Calculated properties

Formula; System; Functional; Result
polar orthorhombic (Pca21) Hf0.5Zr0.5O2 with Sr on 3.12% of the cation sites and compensating vacancies on 1.56% of the O sites; clamped to the polar phase's (111) plane at +2% biaxial strain, in its own lowest orientation, one quasi-random Zr16Hf15SrO63 cell; r2SCAN+rVV10; "effective coordination number of Sr 6.3; mean bond length of Sr 2.456 Å; effective coordination number of Hf 6.6; mean bond length of Hf 2.138 Å; effective coordination number of Zr 6.5; mean bond length of Zr 2.150 Å"
ZrO2 in the antipolar Pbca structure, dual-substituted on the cation sublattice with 3.12% Sr and 3.12% Mo; no applied stress, one SQS realization with cell contents Zr30SrMoO64; r2SCAN+rVV10; "effective coordination number of Sr 6.8; mean bond length of Sr 2.397 Å; effective coordination number of Zr 6.7; mean bond length of Zr 2.148 Å; effective coordination number of Mo 6.3; mean bond length of Mo 1.975 Å"